| Crystal | Space group | Case | experiment | Theory | Remark | Result |
|---|---|---|---|---|---|---|
| Rb2SiF6 | Fm-3m | on the lattice of Cs2SiF6 | unstrained Rb2SiF6 (Fm-3m): refractive index = 1.3534 (at 589 nm) | DFT-PBEsol | - | lowest optical phonon at the zone centre (negative if imaginary) -36.95 cm⁻¹; mean electronic relative permittivity 1.826; long-wavelength refractive index (mean over directions) 1.351; birefringence (extraordinary less ordinary index) 0.000 |
| TiPd austenite | - | at 5 GPa | - | r²SCAN-L | - | density of states within about 0.2 eV of the Fermi level 1.571 states/eV per atom; mean Fermi velocity 3.499 10⁵ m/s |
| HfZr3Ni2Ge2Si2 | Cm | at 2.5 GPa | - | OFR2 | - | density of states within about 0.2 eV of the Fermi level 0.567 states/eV per atom |
| La8P2Te4SeS | C2/m | - | - | DFT-HSE06 | - | volume 30.3 Å³/atom |
| bismuth niobate (BiNbO4) | Cmc21 | -1% uniaxial strain along [010] | - | DFT-PBEsol | doubtful | mean electron effective mass 0.75 m_e |
| Sc2Rh4ZnAl | P4/mmm | - | - | MACE-MPA-0 (machine-learned potential) | - | bulk modulus 164 GPa |
| Ta2MoOs | Fm-3m | +3% biaxial strain in the (111) plane | - | DFT-r2SCAN | - | density of states within about 0.2 eV of the Fermi level 0.222 states/eV per atom; mean Fermi velocity 4.851 10⁵ m/s; energy relative to the unstrained cell 39.89 meV/atom; mean in-plane stress, positive in tension 12.80 GPa |
| MoFeIr2 | P4/mmm | +2.4% uniaxial strain along [001] | - | DFT-HSE06 | - | theoretical band gap 0.00 eV |
| HgZn4S2Se3 | R3m | - | - | SevenNet-l3i5 (machine-learned potential) | - | bulk modulus 59 GPa |
| La2Ni3MnGa4 | P-4m2 | - | - | DFT (LDA) | doubtful: it includes the strain energy of another functional's geometry | formation energy -0.42 eV/atom |
| aluminum sulfide (Al2S3) | I41md | - | Al2S3 (α, P61): band gap = 4.1 eV (300 K) | DFT-HSE06 | - | theoretical band gap 4.26 eV |
| germanium antimonide (GeSb) | Pmna | - | - | DFT-PBEsol | - | formation energy 0.19 eV/atom |
| Co2Ga2Ge | P-3m1 | +2% biaxial strain in the (0001) plane | - | r²SCAN+rVV10 | - | theoretical band gap 0.00 eV |
| In2BiTe | R-3m | - | - | r²SCAN+D4 | - | formation energy -0.18 eV/atom |
| Mo2Al3 | I4/mmm | +1.2% biaxial strain in the (001) plane | - | DFT-PBEsol | - | volume 15.3 Å³/atom |
| Li5PO5 | C2/m | - | - | DFT-PBEsol | doubtful | mean electron effective mass 0.78 m_e |
| HgCu8 | I4/mmm | - | - | DFT-PBEsol | without LO-TO splitting | highest zone-center phonon frequency 232 cm-1 |
| W3MoO12 | I4mm | +1% biaxial strain in the (110) plane | - | DFT-r2SCAN | doubtful | mean electron effective mass 0.27 m_e |
| Rb2KNb3O9 | P3m1 | - | - | DFT-r2SCAN | - | theoretical smallest direct gap 3.100 eV |
| MnFeZrGe2 | I-4m2 | +3% biaxial strain in the (110) plane | - | CHGNet 0.3.0 (machine-learned potential) | - | energy relative to the unstrained cell 12.85 meV/atom; mean in-plane stress, positive in tension 4.320 GPa |
| Sc3InGaN5 | Imm2 | -4.5% biaxial strain in the (001) plane, other dimensions held | - | DFT-PBEsol | - | mean electron effective mass 0.28 m_e |
| MgIn2Se2Te2 | C2 | - | - | DD-r²SCANH | - | theoretical band gap 2.29 eV |
| HfNbInC | P-3m1 | - | - | DFT-PBEsol | - | elastic constant C33 272.9 GPa; elastic constant C44 102.7 GPa; Poisson's ratio (Hill average) 0.224; longitudinal speed of sound in a polycrystal 5.412 km/s; transverse speed of sound in a polycrystal 3.228 km/s; elastic Debye temperature 419.5 K |
| Mn4N | Pm-3m | +1.5% biaxial strain in the (110) plane | Mn4N (Pm-3m): magnetic anisotropy constant = 0.1 MJ/m³ (298 K, uniaxial perpendicular Ku, film on SrTiO3(001), shape anisotropy corrected, magnetic torque); unstrained Mn4N (Pm-3m): ordered moment = 0.9 μB (for Mn, face-centre site) | DFT (LDA) | - | density of states within about 0.2 eV of the Fermi level 0.951 states/eV per atom; spin polarisation near the Fermi level 55.98 %; largest spin moment on one atom 2.717 μB; magnetocrystalline anisotropy (positive for an easy axis) -0.003 meV/atom; magnetocrystalline anisotropy per volume (positive for an easy axis) -0.047 MJ/m³; orbital moment of the most magnetic element 0.019 μB |